Calculated properties

At the RPBE//rev-vdW-DF2 level, Ru(CH3NC(CH3)NCH2)(Me-amd) adsorbed on Ru(10-11) (Me-amd: N,N'-dimethylacetamidinate) (remark: the same calculation in rev-vdW-DF2 missed its lab check) shows a formation energy ΔEf with respect to solid ruthenium and gaseous CH4, NH3 and H2 of 10.66 eV. According to r2SCAN+rVV10 with HSE06 band edges, a Cr interstitial (Cr_i) in α-Bi2Te3 (remark: a lower state may be missing; spin-orbit coupling matters here, and is left out; less sure for a partly filled d or f shell; this method missed its lab check) has a trap level Et − Ev (2+/+) of 0.43 eV and a trap depth Ec − Et (2+/+) of 0.41 eV. At the r2SCAN+rVV10 level, an F atom (in F5W; bonded to W; one of 3 alike) of the adsorbed product of the step WF6 → WF5* + F* on Mo(110) with one threefold-site O atom per two top-layer Mo atoms (2×1 periodicity) (coverage 0.89 per nm²) (remark: the product may have lower forms) shows a length of the F–W bond of 1.85 Å and a vertical position with respect to the top non-H surface atom prior to adsorption of 2.7 Å. At the ωB97M-V//ωB97X-D3(BJ) level, the gas-phase EI fragmentation pathway MoCl2(OH) + e⁻ → [MoCl2]⁺ + OH + 2e⁻ (remark: not checked against measurements) shows a 0 K thermochemical limit for the reaction of 12.94 eV.